Q: What does revTPSS give for NbIr2Al5 (I4/mmm) (on the lattice of NbNi2Al5)?
A: The density of states within about 0.2 eV of the Fermi energy is 0.111 states/eV per atom.